Simulation summary

Task: estimate the DD-PBE0 result for oxygen interstitial defect in amorphous In-Ga-Zn oxide of metal composition In:Ga:Zn = 5:1:3 (site whose q = 0 relaxed structure is a peroxide, cation distances 2.03 Å (Zn), 2.18 Å (In) and 2.65 Å (In) for one O, 2.10 and 2.16 Å (both In) for the other, n-type limit with E_F at the CBM, ½O2 reservoir) (remark: a learned potential made the glass; not checked against measurements, and a related check on crystals missed; a single hole may be bound too weakly; one site in one model).
Answer: E_form, charge state -1 0.28 eV

Q: What does RPBE give for a Bi monomer on Al(111) (remark: the same calculation in r2SCAN+rVV10 missed its lab check on barriers)?
A: The lowest hopping diffusion barrier is 0.180 eV.

Q: What does DFT-HSE06 give for interstitial Cl in orthorhombic Sb2Se3 (space group Pnma) (with the pure elements as reservoirs) (remark: a lower state may be missing; not checked against measurements)?
A: The formation energy at the VBM for charge state -1 is 1.04 eV.

Q: What does HSE06 on r2SCAN geometries give for an O atom (bonded to 4 In at 2.12 to 2.28 Å) (the lower in coupling of 2 such) in non-crystalline In2O3 (pristine structure from quench run 7) (remark: such values missed their lab check; a learned potential made the glass)?
A: The ¹⁷O NMR quadrupolar coupling parameter C_Q is 1.62 MHz.

Task: estimate the r2SCAN+rVV10 result for orthorhombic Pca2_1 ZrO2:Sr (3.12% of cation sites) with compensating vacancies on 1.56% and additional uncompensated vacancies on 3.12% of the O sites (unstressed, one Zr31SrO61 SQS, uniform polarization inversion, SA-type oxygen displacement across the cation planes, Pbcm structure on the path) (remark: not checked against measurements).
Answer: polarization switching barrier 122.6 meV per formula unit, energy of the polarization-reversed state with respect to the starting state, for a fixed dopant arrangement 11.9 meV per formula unit and half the switched polarization along c 64.4 μC/cm²

Q: What does DFT-r2SCAN give for the Si-O pair (Si on Ru's site and interstitial O) in Ru (space group P63/mmc) (96-site supercell, 2.94 Å apart, sharing 3 host neighbours, O beside 4 Ru)?
A: The minimum O-Ru distance is 1.86 angstrom.

Q: What does r2SCAN-D4/SMD//B3LYP-D4 give for F⁻ attack on SiH2(OH)-H in water with cleavage of the Si–H bond (3 extra explicit H2O, [etchant] = 1 M, associative alternative to the lowest pathway found) (remark: this method missed its lab check)?
A: The Gibbs energy of activation at 25 °C taken as the largest increase from the reactants or any preceding minimum is 63.2 kJ/mol.

Task: estimate the DFT-HSE06 result for Os incorporated on the In sublattice in indium phosphide (energetically preferred configuration in each charge state).
Answer: ΔE_f (q = 0) at a hydrostatic volume change ΔV/V_0 = -1.5% -110 meV, ΔE_f (q = 0) at a hydrostatic volume change ΔV/V_0 = +1.5% 106 meV, strain-induced change in formation energy of the defect in charge state 0, most favourable orientation, (001) biaxial strain of -2% -218 meV, strain-induced change in formation energy of the defect in charge state 0, most favourable orientation, (001) biaxial strain of +2% 68 meV, ΔE_form (-1% strain, uniaxial stress ∥ [110], q = 0, most stable orientation) -44 meV and ΔE_form (+1% strain, uniaxial stress ∥ [110], q = 0, most stable orientation) -10 meV

Task: estimate the HSE06 on r2SCAN geometries result for an O atom (bonded to 3 Ga; 3.49 Å from the defect) at an O vacancy (charge 0; the missing O was bonded to 3 Ga; nearest metals Ga at 1.5 Å, Ga at 1.6 Å, Ga at 2.1 Å, Ga at 3.3 Å and Ga at 3.4 Å) in amorphous In-Ga oxide (In:Ga = 1:5) (remark: such values missed their lab check; a learned potential made the glass).
Answer: ¹⁷O NMR quadrupolar coupling parameter C_Q 5.03 MHz

Task: estimate the rev-vdW-DF2 result for the reaction SiH2I2* → SiH2I* + I* on Si-terminated tetragonal MoSi2(112) precovered with 3.6 (Cp) per nm² (periodic surface cell of 1.65 square nanometres) (remark: this method missed its lab check on clean surfaces' barriers; the layer rearranges into a higher form than its reference, and a lower one may exist; the search may have missed a lower arrangement of the layer).
Answer: forward activation barrier from the adsorbed reactant 1.07 eV, reverse barrier referenced to the products adsorbed separately 1.02 eV and transition-state energy relative to the gas-phase reactant 0.66 eV

Q: What does DFT-HSE06 give for an O vacancy with added N near the interface of amorphous Al2O3 on ZnO(11-20) (ZnO side of interface 1, d = 0.5 Å) (remark: one site in one model; this method missed its lab check)?
A: The one third of the trace of the 14N hyperfine tensor A, atom with the most spin, charge state 0 is 20.0 MHz.

Q: What does DFT-r2SCAN give for B trapped at a vacancy of Ta in N5Ta4 (space group I4/m, no. 87) (B adjacent to 3 N)?
A: The smallest ħω of the three localized B modes in a rigid host lattice is 74 meV, the second-lowest of the three local vibrational mode energies of B (host atoms fixed) is 97 meV and the highest of the three localised-mode energies of boron (frozen host) is 109 meV.

Task: estimate the DFT-r2SCAN result for an O atom (bonded to 2 In and 2 Ga at 1.86 to 2.26 Å) in amorphous indium-gallium oxide (2:1 In:Ga) (pristine structure from quench run 8) (remark: such values missed their lab check; a learned potential made the glass).
Answer: ¹⁷O NMR quadrupolar coupling parameter C_Q -2.42 MHz and EFG asymmetry parameter η 0.63

Task: estimate the DFT-r2SCAN result for an O atom (bonded to 2 Ga and 2 Zn; 3.36 Å from the defect) at interstitial H (charge -1; as a hydroxyl; nearest metals Ga at 2.3 Å, Zn at 2.4 Å, Ga at 2.6 Å, Ga at 3.1 Å and Zn at 3.2 Å) in amorphous gallium-zinc oxide (5:1 Ga:Zn) (remark: such values missed their lab check; a learned potential made the glass; metals trap two of the electrons).
Answer: ¹⁷O NMR quadrupolar coupling parameter C_Q 2.60 MHz and EFG asymmetry parameter η 0.83

Q: What does DFT-r2SCAN give for bulk InP (F-43m) in which 3.12% of the indium sites are occupied by calcium (impurity density 6.1×10²⁰ cm⁻³) (ordered neutral dopants, r2SCAN+rVV10 lattice parameters of the pristine host, spin-orbit coupling neglected) (remark: not checked against measurements)?
A: The zone-folding-corrected Fermi velocity ratio v_F(doped)/v_F(undoped band) is 0.83, the Fermi-surface spectral weight of the unfolded band is 86 %, the Ca-derived fraction of the band at the Fermi level E_F is 2.3 % and the site-projected band weight at the Fermi surface (replaced atom, before doping) is 0.8 %.

Q: What does r2SCAN on HSE06 geometries give for S incorporated on the O sublattice adjacent to S incorporated on the O sublattice in β-gallium oxide (space group C2/m, no. 12) (charge +1, spin 1/2, on the O site with 3 Ga at a mean 1.91 Å and the O site with 3 Ga at a mean 1.91 Å, about Ci symmetry, nucleus: Ga with 3 O at 1.81 to 1.83 Å and 1 S at 2.22 Å, 2.22 Å from the atom with the most spin, mean of 2 alike) (remark: this charge is never the stable one)?
A: The ⁶⁹Ga quadrupole coupling constant is 23.7 MHz and the Voronoi spin population of the atom is -0.003 electrons.

Q: What does DFT-r2SCAN give for interstitial In (In_i) diffusion in tungsten mononitride (space group Pm-3m, no. 221) (remark: not checked against measurements)?
A: The barrier to long-range 3D migration is 5.66 eV and the solution energy at the highest saddle point, relative to bulk In is 10.06 eV.

Task: estimate the r2SCAN on r2SCAN+rVV10 geometries result for an O atom (bonded to C and Si of the surface) of reacted atomic O (turned into CH3O (with CH3 from the slab, on Si)) on a-SiO2 carrying 2.1 trimethylsilyloxy groups and 2.1 OH per square nanometre (adsorbate coverage of 0.69 per nm²) (remark: one small patch, and a learned potential made the glass; the surface is metastable, as it has a lower form; other products may be lower).
Answer: ground-state Bader charge of O -1.39 e, q_Bader(O) with the core hole (hole charge included) -0.78 e and Bader electron gain ΔN of the adsorbate in response to core ionization (overestimates the transferred charge) 0.39

Task: estimate the DFT-PBEsol result for a single Mn adatom at a close-packed step on vicinal V(110) (remark: functionals disagree on its spin).
Answer: distance to the nearest V atom at the step's foot 2.08 angstrom, QTAIM charge at the foot of the step -0.64 e and magnitude of the Hirshfeld spin moment at the step's foot 0.04 μ_B

Task: estimate the r2SCAN+rVV10 result for the etch step *Al + *NH2 + HCl(g) → *Al-Cl + NH3(g) (HCl turning NH2 into NH3; once the site has reacted with 1 HCl) on AlN(10-10), with one OH on each top Al and one H on each top N (0.93 nm² cell) (remark: not checked against measurements; a barrierless path may exist; includes the relief of any strain from the step before; other bonds change too; the path doesn't form the gaseous product; the surface is metastable, as it has a lower form).
Answer: reverse barrier from the adsorbed products 2.77 eV

Task: estimate the ωB97X-D3(BJ) result for the transition state of the gas-phase ligand exchange RhCl3 + Si(CH3)3(N(CH3)2) → Rh(N(CH3)2)Cl2 + SiCl(CH3)3 (reaction path with spin multiplicity 1).
Answer: length of the developing silicon–chlorine bond 2.39 angstrom and Mayer bond index for the forming Si-Cl bond 0.56

Task: estimate the r2SCAN+rVV10 result for the etch step (*NH)(*O)SiF2 + HF(g) + H2O(g) → (*NH)SiF3 + *OH + H2O(g) (HF breaking the Si-O back bond, with H2O as the proton's relay; once the site has reacted with 1 HF) on amorphous Si2N2O with NH2, OH and NH surface densities of 1.7, 3.4 and 3.4 nm⁻², respectively (at the Si that loses its 1.62 Å bond, starting from F at 1.58 and 1.60 Å, O at 1.62 Å and N at 1.68 Å, 1.18 nm² surface cell) (remark: its edge-sharing tetrahedra may be unusually reactive; one patch of a glass that a learned potential made; one site of one small amorphous model; the surface is metastable, as it has a lower form).
Answer: change in zero-point energy from isolated reactants to isolated products 0.09 eV

Q: What does binary-encounter-Bethe (BEB) theory on G0W0 levels//ωB97X-D3(BJ) give for gaseous C2F5 (name: pentafluoroethyl radical) (remark: not checked against measurements)?
A: The incident electron energy at maximum ionization cross section is 118 eV.

Q: What does LAK on r2SCAN geometries give for an In atom (bonded to 5 O; 3.33 Å from the defect) (the higher in coupling of 2 such) at an O vacancy holding two H (charge 0; as two H on metals; the missing O was bonded to 1 In and 3 Zn; nearest metals In at 2.0 Å, Zn at 2.1 Å, Zn at 2.1 Å, Zn at 2.3 Å and In at 3.3 Å) in amorphous indium-zinc oxide (1:3 In:Zn) (remark: such values missed their lab check, which had only other elements; a learned potential made the glass)?
A: The ¹¹⁵In C_Q is 308 MHz.

Task: estimate the transition-state theory on RPBE with PBEsol's prefactor result for a Si monomer on Hf(0001) (remark: the same calculation in r2SCAN+rVV10 missed its lab check on barriers; the slab's magnetism may be an artefact).
Answer: site-to-site jump frequency per path along the easiest direction at 25 °C 2.2e+08 s⁻¹, site-to-site jump frequency per path along the easiest direction at 100 °C 1.6e+09 s⁻¹, site-to-site jump frequency per path along the easiest direction at 250 °C 1.6e+10 s⁻¹ and site-to-site jump frequency per path along the easiest direction at 400 °C 5.7e+10 s⁻¹

Q: What does DFT-PBEsol give for randomly placed Ta atoms on Rh sites in Rh (space group Fm-3m) (2.9 per 100 lattice sites)?
A: The density is 12.9 g cm⁻³ and the volume change relative to the perfect crystal with the same number of lattice sites (uncertainty at least 0.5 percentage points) is 0.8 %.

Q: What does DFT-r2SCAN give for Pd2Al3 (space group P-3m1) (D513 structure, in tension along [2-1-10], other stresses relaxed)?
A: The transverse strain ε_⊥ orthogonal to [01-10] and the load under an applied tensile strain of 1% is -0.2 %, the transverse strain ε_⊥ orthogonal to [01-10] and the load under an applied tensile strain of 2.5% is -0.5 %, the transverse strain ε_⊥ orthogonal to [01-10] and the load under an applied tensile strain of 5% is -1.0 %, the transverse strain ε_⊥ orthogonal to [01-10] and the load under an applied tensile strain of 7.5% is -1.3 %, the transverse strain ε_⊥ orthogonal to [01-10] and the load under an applied tensile strain of 10% is -1.6 % and the transverse strain ε_⊥ orthogonal to [01-10] and the load under an applied tensile strain of 12.5% is -1.9 %.

Task: estimate the r2SCAN on r2SCAN+rVV10 geometries result for a surface O atom (bonded to Ga and In, and to Hf of the adsorbate; 0.4 Å below the adsorbate-free surface's top heavy atom) beside the adsorbed product of the step O-H* + O-Hf(NEtMe)3* → (O)2Hf(NEtMe)2* + HNEtMe (earlier: Hf(NEtMe)4 binds at O-H and loses NEtMe as HNEtMe) on amorphous InGaZnO4 with 6.9 OH per nm² (coverage 0.86 per nm²) (remark: one small patch, and a learned potential made the glass; the surface is metastable, as it has a lower form; the product may have lower forms).
Answer: ground-state Bader charge of O -1.28 e and q_Bader(O) with the core hole (hole charge included) -0.78 e

Task: estimate the r2SCAN+rVV10//rev-vdW-DF2 result for the reaction Sc(Me-amd)Cp2* → ScCp2* + Me-amd* on Al/Sc-terminated Al3Sc(111) precovered with 6.9 H per nm² (2.03 nm² cell, Me-amd: N,N'-dimethylacetamidinate) (remark: the same calculation in rev-vdW-DF2 missed its lab check on clean surfaces' barriers; the search may have missed a lower arrangement of the layer; only an estimate, as no saddle converged; further bonds break past the saddle).
Answer: forward activation barrier from the adsorbed reactant 1.26 eV

Q: What does r2SCAN+rVV10//rev-vdW-DF2 give for SiH4 adsorbed on silicon-terminated RhSi(011) with the MnP structure (lattice axes b < a < c) and a precoverage of 15.2 Si per nm² (periodic surface cell of 1.58 square nanometres) (remark: the same calculation in rev-vdW-DF2 missed its lab check on clean surfaces; it binds differently on the clean surface)?
A: The E_ads − E_ads(clean surface), positive if weaker is 0.23 eV.

Q: What does r2SCAN with a full core hole give for an O atom (neighbours Zn at 1.96 Å (which has 4 O), In at 2.12 Å (6 O), In at 2.22 Å (6 O), In at 2.32 Å (5 O); 2.15 Å from the defect) at an O vacancy (charge 0; the missing O was bonded to 3 In and 1 Zn; nearest metals In at 1.8 Å, Zn at 2.1 Å, In at 2.3 Å, In at 2.3 Å and Ga at 3.3 Å) in amorphous In-Ga-Zn oxide (In:Ga:Zn = 2:1:1) (1 eV broadening, energy scale calibrated to ZnO's measured peak) (remark: not checked against measurements; a learned potential made the glass)?
A: The absolute height of the 1st of 3 peaks in the oxygen K-edge absorption spectrum is 0.93 Mb, the O K-edge absorption cross section at the 2nd of 3 peaks is 0.68 Mb and the σ_peak (O K-edge XAS, peak 3 of 3) is 0.41 Mb.

Task: estimate the r2SCAN+rVV10 result for Cl-passivated Ge(100)-(2×1), one Cl per dimer atom, with 0.8 O per nm² adsorbed (in-plane supercell area: 1.28 nm2) (remark: a rebuilt layer, which a real surface needn't reach; this method missed its lab check on level shifts).
Answer: valence-band maximum (VBM) of the upper half-slab on the absolute vacuum scale -6.43 eV and conduction band minimum of the slab's upper half relative to vacuum -5.08 eV